Calculated properties

* CsLiGeF6 (P312): SOGGA11 calculated lowest direct bandgap 6.267 eV
* 1T-tin(IV) selenide (P$\bar{3}$m1): Hartree-Fock calculated lowest direct bandgap 7.396 eV; vs measured: smallest direct gap = 1.62 eV (CdI2 type, single crystal, 300 K, forbidden direct transitions, optical absorption edge)
* calcite calcium carbonate, at 16 GPa: GLLB-SC calculated lowest direct bandgap 8.806 eV
* scheelite-type yttrium orthovanadate (I4$_{1}$/a), under biaxial strain of -3% in the (100) plane: AM05 calculated lowest direct bandgap 2.700 eV; vs measured: unstrained YVO4 (I41/amd): band gap = 3.8 eV
* Sr$_{6}$SiGeO$_{2}$ (Imm2), at 2 GPa: HSE06 calculated lowest direct bandgap 0.550 eV
* BaSr$_{2}$Sb$_{2}$ (P$\bar{3}$m1): LDA calculated lowest direct bandgap 0.728 eV
* SrAlGaPo$_{4}$ (I222): HSE06 calculated lowest direct bandgap 1.262 eV
* In$_{4}$AsP$_{3}$ (Cm), fixed In$_{4}$SbP$_{3}$ cell: r²SCAN+D4 calculated lowest direct bandgap 0.541 eV
* Hf$_{4}$TiS$_{6}$Se$_{4}$ (P3m1), uniaxial strain ∥ [1$\bar{1}$00]: +1%: CAM-B3LYP calculated lowest direct bandgap 3.429 eV
* RbKGaF5 (Pmmm): PBEsol+D3 calculated lowest direct bandgap 5.526 eV
* In3Al4P4As3 (R3m): r²SCAN calculated lowest direct bandgap 1.233 eV
* AuCOBr (Pmn2$_{1}$), fixed CuCOBr cell: SOGGA11-X calculated lowest direct bandgap 5.671 eV